DFT results

Sc₃RuPt₂ (P4/mmm, No. 123), (110) facet, 7.0 Å film
functional: DFT-r2SCAN
calculated band gap E_g: 0.00 eV

Sr3TiAl2O9 (P-3m1)
functional: MN12-L
D(E) averaged from about 0.4 eV below to about 0.4 eV above E_F: 0.498 states/eV per atom

KIO2F2 (Pca21), (100) surface, 4.1 Å film
functional: r2SCAN+D4
surface energy per unit area: 0.25 J/m^2

Ca₂Au₂MgZn₃Ga₂ (C2, No. 5)
functional: DFT-PBEsol
V/N: 19.3 Å³ per atom

Ag₂CuNTe₄ (P4̄2₁m, No. 113)
functional: DFT-HSE06
calculated band gap E_g: 0.00 eV

Sr₃GeO (Imma, No. 74)
functional: DFT-PBEsol
remark: doubtful
VRH Poisson's ratio: 0.333
longitudinal wave speed c_L in a polycrystal: 4.012 km s⁻¹
speed of sound (shear waves, polycrystal): 2.008 km s⁻¹
θ_D from the mean sound velocity: 228.8 K

HfW₂Fe₉ (R3̄m, No. 166)
functional: DFT-PBEsol
D(E) averaged from about 0.4 eV below to about 0.4 eV above E_F: 1.257 states/eV per atom
spin polarisation in the vicinity of the Fermi level: -3.35 %
largest local magnetic moment (spin contribution): 1.460 μ_B

MoSiC₂ (R3m, No. 160)
functional: DFT-r2SCAN
lattice parameter a: 3.106 Å
length of lattice vector c: 16.69 Å

CaPuO4 (R-3m), (11-20) surface, 3.8 Å film
functional: DFT-PBEsol
surface energy per unit area: 0.72 J/m^2

α-LiAlSi₂O₆, (001) facet, 4.9 Å film
functional: DFT-HSE06
ionization energy: 7.35 eV

Zr5TiC6 (C2/m), (100) surface, 20.8 Å film
functional: r2SCAN+SOC
remark: doubtful: it includes the strain energy of another functional's geometry
surface energy per unit area: 1.61 J/m^2

TiRuRhZn (F4̄3m, No. 216), (110) facet, 4.3 Å film
functional: DFT-HSE06
work function φ: 4.47 eV

YPtAu₂ (I4̄m2, No. 119), point defect V_Pt⁰, 36-atom cell, from the pure elements
functional: r2SCAN+SOC
remark: doubtful: it includes the strain energy of another functional's geometry
formation enthalpy: 1.27 eV

NbRh₂Zn (I4/mmm, No. 139), (100) facet, 6.1 Å film
functional: DFT-PBEsol
surface energy per unit area: 2.56 J/m^2

AlNbO₄ (I4₁md, No. 109), (100) facet, 9.7 Å film
functional: DFT-PBEsol
EA: 5.50 eV

La₆AlSb₂ (P6̄2m, No. 189), (101̄0) facet, 14.7 Å film
functional: HSE12
D(E) averaged from about 0.2 eV below to about 0.2 eV above E_F: 0.891 states/eV per atom

YAgSTe (P2₁, No. 4)
functional: DFT-PBEsol
calculated band gap E_g: 0.72 eV

Fe₃Ge₂ (C2/m, No. 12), point defect Co_Fe, 1 in 18
functional: DFT-PBEsol
D(E) averaged from about 0.4 eV below to about 0.4 eV above E_F: 0.781 states/eV per atom
spin polarisation in the vicinity of the Fermi level: -44.29 %
net magnetic moment of the simulation cell (spin only): 28.09 μ_B
largest local magnetic moment (spin contribution): 1.783 μ_B

Ca₂CuO₃ (Immm, No. 71), point defect P_O (next to 2 Cu), 1 in 15
functional: HSE12s
D(E) averaged from about 0.4 eV below to about 0.4 eV above E_F: 0.016 states/eV per atom

PtCoO₂ (R3̄m, No. 166), point defect Ga_Pt, 1 in 7
functional: DFT-r2SCAN
remark: doubtful
D(E) averaged from about 0.4 eV below to about 0.4 eV above E_F: 0.184 states/eV per atom

chalcopyrite AgInSe₂
functional: DFT (LDA)
remark: doubtful: it includes the strain energy of another functional's geometry
E_f: -0.34 eV per atom
measured: formation enthalpy -241.8 kJ/mol

TaMoRuRh₅ (Amm2, No. 38)
functional: DFT-r2SCAN
V/N: 14.2 Å³ per atom

Au₄Cu₄Sn (I4/m, No. 87)
functional: DFT-PBEsol
calculated band gap E_g: 0.00 eV

Ag₄Al₇ (P1, No. 1), point defect Zn_Ag (site 2 of 4), 1 in 12
functional: WC
D(E) averaged from about 0.4 eV below to about 0.4 eV above E_F: 0.300 states/eV per atom